HSE06 run on BaTeSe2 (P4mm, tetragonal), K replacing Ba (K_{Ba}), 1 in 8 finished: substitution energy = 2.3 eV
SCAN+rVV10 run on PbSnSeTe (R-3m, rhombohedral), Br replacing Te (Br_{Te}) (next to 6 Sn), 1 in 8 (remark: doubtful: it includes the strain energy of another functional's geometry) finished: substitution energy = -0.3 eV
r2SCAN+D4 run on Cu3AsS4 (P-43m), Bi substituting for As, 1 in 4 (remark: doubtful: it includes the strain energy of another functional's geometry) finished: substitution energy = -0.1 eV
r²SCAN run on Ga2Al2P3Sb (Pm), Te substituting for Sb, 1 in 4 finished: substitution energy = 0.5 eV
r²SCAN run on Y2Ir3PtSi4 (C222, orthorhombic), Sn replacing Si (Sn_{Si}) (site 3 of 3), 1 in 12 finished: substitution energy = 1.5 eV
revTPSS run on elemental chromium (Pm-3n, cubic), Y substitutional (Y_{Cr}) (12-fold site), 1 in 32 (remark: doubtful: it includes the strain energy of another functional's geometry) finished: substitution energy = 4.5 eV
r2SCAN+rVV10 run on SnSb2Te4 (R-3m, rhombohedral), Cl replacing Te (Cl_{Te}) (3-fold site), 1 in 16 finished: substitution energy = -0.2 eV
HSE06 run on NaAg3S2 (Fd-3m, cubic), Ni replacing Ag (Ni_{Ag}), 1 in 12 finished: substitution energy = -0.3 eV
r²SCAN run on B2 PdCu, Cd replacing Cu (Cd_{Cu}), 1 in 16 finished: substitution energy = -0.7 eV
LDA run on Cd3Zn3S5Se (P1, triclinic), Li replacing Zn (Li_{Zn}) (site 1 of 3), 1 in 6 (remark: doubtful: it includes the strain energy of another functional's geometry) finished: substitution energy = -0.1 eV
PBEsol run on Sc3AgIn2 (P-3m1), Cd substituting for Ag, 1 in 6 finished: substitution energy = -0.1 eV
PBEsol run on NbMoB2 (Amm2), Ta substituting for Nb, 1 in 7 finished: substitution energy = 0.0 eV
r²SCAN run on Rh2Al5 (P6_3/mmc, hexagonal), Sn replacing Al (Sn_{Al}) (next to 8 Al and 4 Rh), 1 in 20 finished: substitution energy = 1.5 eV
r2SCAN+SOC run on Sc10Sb3As3 (P-62m), Sn substituting for As, 1 in 6 (remark: doubtful: it includes the strain energy of another functional's geometry) finished: substitution energy = 1.1 eV
r2SCAN+SOC run on Nb2W2S5Se3 (P1, triclinic), Sb replacing Se (Sb_{Se}) (site 3 of 3), 1 in 6 (remark: doubtful: it includes the strain energy of another functional's geometry) finished: substitution energy = 2.2 eV
optB88-vdW run on BaIrGa2 (P6_3/mmc, hexagonal), Pb replacing Ga (Pb_{Ga}), 1 in 16 (remark: doubtful: it includes the strain energy of another functional's geometry) finished: substitution energy = 0.9 eV
PBEsol run on ScRu2Ga2 (P4/mbm, tetragonal), Sn replacing Ga (Sn_{Ga}), 1 in 12 finished: substitution energy = 0.8 eV
optB88-vdW run on LiLa2FeO6 (R-3, rhombohedral), Br replacing Fe (Br_{Fe}), 1 in 4 (remark: not the ground state; doubtful: it includes the strain energy of another functional's geometry) finished: substitution energy = 5.9 eV
HSE06 run on InGaAlSb3 (Amm2, orthorhombic), Si replacing Al (Si_{Al}), 1 in 4 finished: substitution energy = 0.9 eV
rVV10 run on 1T-tantalum disulphide (P-3m1, trigonal), Y replacing Ta (Y_{Ta}), 1 in 9 finished: substitution energy = -1.6 eV
PBEsol run on chalcopyrite silver indium disulfide, Sc replacing In (Sc_{In}), 1 in 8 finished: substitution energy = -2.7 eV
MACE-MPA-0 (machine-learned potential) run on Sc3P2 (Pnma), Sb substituting for P (7-fold site), 1 in 16 finished: substitution energy = 1.8 eV
r²SCAN run on chalcopyrite-type zinc silicon diphosphide, Sb replacing Zn (Sb_{Zn}), 1 in 10 finished: substitution energy = 4.0 eV
HSE06 run on HfTi4C2N3 (I4mm), Nb substituting for Hf, 1 in 5 finished: substitution energy = 1.2 eV
r²SCAN run on Zn2Sn2PAs3 (C2, monoclinic), Ge replacing P (Ge_{P}), 1 in 4 finished: substitution energy = 1.2 eV
PET-OMat-S+D3(BJ) (machine-learned potential) run on Sc2InN3 (P2/m, monoclinic), Hg replacing In (Hg_{In}), 1 in 4 finished: substitution energy = 3.1 eV
r²SCAN run on Cs2Li3Br5 (C2/m), Te substituting for Br (4-fold site), 1 in 15 finished: substitution energy = 3.1 eV
r2SCAN+D3(BJ) run on NiAs-type aluminium arsenide (P6_3/mmc, hexagonal), Se replacing Al (Se_{Al}), 1 in 18 (remark: doubtful: it includes the strain energy of another functional's geometry) finished: substitution energy = 2.1 eV
HSE06 run on Cu2ZnSiSTe3 (Cm, monoclinic), Cd replacing Zn (Cd_{Zn}), 1 in 4 finished: substitution energy = 0.1 eV
PBEsol run on Zn2AlTe4 (P-42m, tetragonal), Ni replacing Zn (Ni_{Zn}), 1 in 8 finished: substitution energy = 0.8 eV
MACE-MPA-0 (machine-learned potential) run on Cu3In (P6_3/mmc, hexagonal), Hg replacing In (Hg_{In}), 1 in 6 finished: substitution energy = 0.5 eV
PBEsol run on Nb2VW (P4/mmm, tetragonal), Fe replacing vanadium (Fe_{V}), 1 in 8 (remark: not the ground state; doubtful) finished: substitution energy = -0.3 eV